Simulation summary

Compound, System, Theory, Remark, ⁶⁹Ga isotropic hyperfine coupling [MHz], ⁶⁹Ga anisotropic hyperfine parameter b (A∥ = a + 2b) [MHz]
gallium nitride, "Nb on the Ga site (NbGa), charge +1, spin 1/2, about C1 symmetry, nucleus: Ga with 4 N at 1.93 to 1.98 Å, 3.16 Å from the atom with the most spin", HSE06, the isotropic part lacks core polarization, 79.0, 2.79